[HSE06] RuAgCu2 in #156, (11-20) surface, 8.0 Å film (remark: doubtful): maximum atom-resolved spin moment = 1.438 Bohr magnetons
[HSE06] Ba2V2O5 in P4/mmm, Ti substituting for V, 1 in 8: maximum atom-resolved spin moment = 1.963 Bohr magnetons
[SOGGA] RbMoPO5Cl in P4/nmm, (100) surface, 12.9 Å film: maximum atom-resolved spin moment = 0.829 Bohr magnetons
[r2SCAN-L] beta-Si3N4 in #176, silicon-site niobium (Nb_Si), 16.7% Nb (remark: doubtful: differences from other cells or methods may come from unequal k-meshes, smearings or other settings): maximum atom-resolved spin moment = 0.154 Bohr magnetons
[HSEsol] ordered Ba0.5Sr0.5FeO3 in #123, neutral vacancy on the barium sublattice (V_Ba), 40-atom cell: maximum atom-resolved spin moment = 3.614 Bohr magnetons
[HSE06] HfFeCo4 in #216, cobalt-site gold (Au_Co), 1 in 16: maximum atom-resolved spin moment = 3.363 Bohr magnetons
[r2SCAN+D3(BJ)] Nb3ReSe8 in #8, two-dimensional structure, 1 layer: maximum atom-resolved spin moment = 0.652 Bohr magnetons
[HSE06] Ti4RhCo in P4/mmm (remark: doubtful): maximum atom-resolved spin moment = 1.550 Bohr magnetons